Computed values

compound	space group	case	theory	shortest Ar-N interatomic distance [Å]	shortest Ar-Ti interatomic distance [Å]	off-center displacement of Ar from the vacancy at the nearest ideal Ti site [Å]
titanium nitride (Ti$_{2}$N)	P4$_{2}$/mnm	argon trapped by the titanium vacancy, Ar coordinated by 4 N and 5 Ti	r2SCAN meta-GGA	2.43	2.53	1.21